We ran r²SCAN+rVV10 on K6Na3AlSb4 in P63/mmc (at 300 K) and found that its phonon frequency below which 50% of the heat is carried is 28 1/cm and its phonon frequency below which 90% of the heat is carried is 85 1/cm.
When TlPTeO₅ in P-1 (300 K) is calculated with r²SCAN, the phonon frequency below which 50% of the heat is carried is 64 1/cm and the phonon frequency below which 90% of the heat is carried is 393 1/cm.